DFT results

## GaLiO4Zn2 (space group Pmn21)
DFT (r2SCAN) results
formation energy per atom: -1.9 eV atom⁻¹

## Cl16F16K7LiSc8 (space group Fmm2)
hybrid DFT (HSE06) results
formation energy per atom: -3.1 eV atom⁻¹